MgHg2Be2Te5 [R3m], at 2 GPa by r2SCAN => calculated smallest direct gap 1.040 eV
MnCo2Sn [I4/mmm] by PBEsol (remark: not the ground state) => ρ 9.471 g/cm3, ⟨dNN⟩ 2.566 Å, lattice parameter along the a axis 3.951 Å, cell length c 6.550 Å, average of the 14 shortest interatomic distances from the Co site 2.732 Å
trigonal BaIrO6Pt [P312, trigonal] by MACE-MPA-0 (machine-learned potential) => atomic volume 15.9 A^3/atom
monoclinic PbS4Sn2Zn [P2/m, monoclinic] by vdW-DF-C09 => DOS near EF (about ±0.2 eV) 0.059 states/eV per atom
Mn2IrCo2CuAl2 [P-4m2], P-4m2 order with 67% unlike pairs by r2SCAN => DOS near EF (about ±0.4 eV) 0.370 states/eV per atom, spin polarization near the Fermi level 17.85 %, largest single-site spin moment (m_max) 3.427 Bohr magnetons
TiCu4 [I4/m], +4.5% biaxial strain in the (001) plane, other dimensions held by BLYP => DOS near EF (about ±0.2 eV) 0.555 states/eV per atom
rhombohedral Cd5S6SeZn2 [R3m, rhombohedral], ε_[0001] = -1%, uniaxial by r2SCAN => electron effective mass 0.15 m₀
Ba2AuNiSb2 [P-6m2] by GAM => ΔEf -0.47 eV per atom
RuRhNi2Cu8 [I4/mmm] by optB88-vdW (remark: doubtful: it includes the strain energy of another functional's geometry) => ΔEf 0.11 eV per atom
tetragonal Au2Nb2V [I4/mmm, tetragonal] by PET-MAD-S 1.6 (machine-learned potential) => Hill-averaged shear modulus GH 42.32 GPa, Young's modulus (Voigt–Reuss–Hill average) 116.4 GPa, elastic stiffness c11 200.4 GPa, elastic stiffness c12 136.5 GPa, elastic stiffness c13 132.1 GPa, elastic stiffness c33 202.2 GPa
zinc-blende InSb [F-43m], +1.6% biaxial strain in the (110) plane by HSE06 (remark: doubtful: the k-mesh, or the interpolation on it, may be too coarse) => E_strain 6.755 meV/atom, average in-plane stress (σxx + σyy)/2 (tensile > 0) 1.741 GPa
monoclinic ordered In0.4Ga0.6P0.8As0.2 [Cm, monoclinic] by PBEsol => atomic volume 22.6 A^3/atom
MgIn2SnAs4 [Aem2] by HSE06 => atomic volume 28.0 A^3/atom
tetragonal Fe3Mn2 [I4/mmm, tetragonal] by PET-OMat-S (machine-learned potential) => wavenumber of the lowest-lying optical phonon at the Brillouin zone centre (negative if imaginary) 159.6 cm-1
cubic CaF6Sn [Fm-3m, cubic] by r2SCAN => calculated Eg 6.59 eV
monoclinic Al3BInN5 [Cm, monoclinic] by v2-sregTM (remark: doubtful) => harmonic mean of the directional hole effective masses 1.051 m₀
tetragonal AgLiMoO4 [I-4, tetragonal] by PBEsol => atomic volume 15.4 A^3/atom
trigonal AgCuNi2Sn4 [P-3m1, trigonal] by AM05 (remark: doubtful: it includes the strain energy of another functional's geometry) => ΔEf -0.17 eV per atom
rhombohedral Cd4O5Sn [R3m, rhombohedral], 8 GPa by PBEsol => atomic volume 15.0 A^3/atom
monoclinic C8H18N2Te4 [C2/m, monoclinic] by HSE06+D3 => ρ 2.428 g/cm3, ⟨dNN⟩ 1.227 Å, lattice parameter along the a axis 15.46 Å, lattice parameter b 7.742 Å, cell length c 7.462 Å, conventional unit-cell parameter β 92.40 °
tetragonal Cl3CuNa2 [I4/mmm, tetragonal] by SCAN => calculated Eg 1.61 eV
tetragonal CaCu6Ga2 [P4/mmm, tetragonal] by rMS-RPBEl => DOS near EF (about ±0.2 eV) 0.351 states/eV per atom
cubic NbPt3 [Pm-3m, cubic], in the unit cell of NbIr3 by r2SCAN => incompressibility 353 GPa
orthorhombic FeMoTa6W4 [Imm2, orthorhombic] by r2SCAN => atomic volume 16.4 A^3/atom